Calculated properties

Task: estimate the DFT-PBE result for GdFePt in Imma (-1.2% biaxial strain in the (001) plane).
Answer: longest distance from Gd to its first shell of neighbours 3.320 Å and strain normal to the (001) plane 1.186 %